First-principles data

crystalline TaW in contact with amorphous HfO₂
functional: r2SCAN
remark: a learned potential made the glass; this method failed its lab check
effective work function (EWF): 3.893 eV